Task: estimate the SevenNet-l3i5 (machine-learned potential) result for BaLiCu₂ (#160).
Answer: B0 30 GPa

Q: What does PET-OMat-S (machine-learned potential) give for Pd₂Au₇ (#162)?
A: The B0 is 143 GPa.

Task: estimate the SevenNet-l3i5 (machine-learned potential) result for AgHg₂InSe₄ (#121).
Answer: B0 43 GPa

Q: What does PBEsol give for CuCd₂AlSe₄ (#121)?
A: The B0 is 61 GPa.

Task: estimate the PBEsol result for TiCu₂Al₃ (#6).
Answer: B0 121 GPa

Task: estimate the PBEsol result for K₄H₄Te₃S (#1).
Answer: B0 15 GPa

Task: estimate the PBEsol result for Lu₂Zr₂Se₇ (#227).
Answer: B0 70 GPa

Q: What does SevenNet-0 (machine-learned potential) give for ZrPtAl (#194)?
A: The B0 is 152 GPa.

Q: What does SevenNet-0+D3(BJ) (machine-learned potential) give for Ca₃AlO₄F (#140)?
A: The B0 is 105 GPa.

Q: What does PBEsol give for TiPdGe (#216)?
A: The B0 is 151 GPa.

Q: What does MACE-MPA-0 (machine-learned potential) give for LaTi2CoPd (I4mm)?
A: The B0 is 90 GPa.

Q: What does rVV10 give for AsSeI (#11)?
A: The B0 is 22 GPa.

Q: What does PBEsol give for RbIrS₂ (#166)?
A: The B0 is 77 GPa.

Q: What does PBEsol give for Nb₂Pt (#140)?
A: The B0 is 228 GPa.

Task: estimate the PBEsol result for InGa2BAs4 (R3m).
Answer: B0 72 GPa

Q: What does r2SCAN give for SrSO₄ (#141)?
A: The B0 is 72 GPa.
Measurements on SrSO4 (celestine, Pnma) find a bulk modulus of 81.9 GPa (adiabatic).

Q: What does r2SCAN give for AuMgBi (#166)?
A: The B0 is 62 GPa.

Q: What does PET-MAD-S 1.6 (machine-learned potential) give for NaSrAlH₆ (#216)?
A: The B0 is 30 GPa.

Task: estimate the HSE06 result for ScPdCdZn (F-43m).
Answer: B0 96 GPa

Task: estimate the PBEsol result for KHgSb (#194).
Answer: B0 24 GPa

Q: What does PBEsol give for Li₃SbSe₂S₂ (#42)?
A: The B0 is 28 GPa.

Task: estimate the PET-OMAD-S (machine-learned potential) result for MgZnO2 (P-4m2).
Answer: B0 129 GPa

Q: What does PBEsol give for Cu2InGaSe3S (P1)?
A: The B0 is 70 GPa.

Task: estimate the MACE-MPA-0 (machine-learned potential) result for K₃TeO₄Cl (#215).
Answer: B0 25 GPa